| Compound | Symmetry | Theory | Strongest infrared line wavenumber [1/cm] | Integrated molar absorption coefficient of the strongest IR band [km/mol] | Total integrated IR intensity [km/mol] | max. polar LO freq. [1/cm] | experiment |
|---|---|---|---|---|---|---|---|
| ScVO₂(SeO₃)₂ | P2₁/c | r2SCAN meta-GGA | 769 | 1509 | 9752 | 1062 | - |
| ZnBeS₂ | Pmn2₁ | r2SCAN meta-GGA | 476 | 483 | 1802 | 610 | - |
| Na₄Li₅(BO₃)₃ | C2/c | r2SCAN meta-GGA | 1208 | 1564 | 10642 | 1367 | - |
| RbYTe₂ | P6₃/mmc | r²SCAN+rVV10 and r²SCAN | 129 | 620 | 743 | 195 | - |
| CsBaVS4 | Pnma | r²SCAN+rVV10 and r²SCAN | 491 | 461 | 1618 | 530 | - |
| KCuHfS3 | Cmcm | r2SCAN meta-GGA | 150 | 1015 | 2536 | 325 | - |
| zinc-blende ZnSe | F-43m | r2SCAN meta-GGA | 204 | 345 | 345 | 248 | zone-centre LO phonon = 250 cm⁻¹ (zincblende, 298 K) |
| Sr2CaSe3 | P-3m1 | r²SCAN+rVV10 and r²SCAN | 166 | 646 | 1374 | 250 | - |
| Ba3Hf2ZrO9 | P-3m1 | r2SCAN meta-GGA | 192 | 6501 | 18567 | 791 | - |
| Ho₂Cu(SO₄)₂(TeO₃)₂ | P1̄ | r²SCAN and HSE06 | 1188 | 2360 | 14498 | 1252 | - |
| SrCuO₂(O₂) | P1̄ | r²SCAN and HSE06 | 669 | 514 | 1778 | 1137 | - |
| GeTaF₇ | P2₁ | r²SCAN+rVV10 and r²SCAN | 465 | 454 | 3493 | 708 | - |